Computed values

| Crystal | System | Theory | Remark | Result |
|---|---|---|---|---|
| Si (silicon) | Ta at a substitutional site (Ta_{Si}), charge 0, spin 1/2, about D2d symmetry, nucleus: Si with 4 Si at 2.35 to 2.36 Å, 7.71 Å from the atom with the most spin, mean of 8 alike | HSE | the isotropic part lacks core polarization | Si-29 contact hyperfine constant -1.63 MHz; ²⁹Si anisotropic hyperfine parameter b (with A∥ = a + 2b) 0.08 MHz |
| gas-phase ion-pair formation e⁻ + AlCp → Al⁺ + Cp⁻ + e⁻ | - | CCSD(T)//ωB97X-D3(BJ) | not checked against measurements | 0 K thermochemical threshold energy 8.16 eV |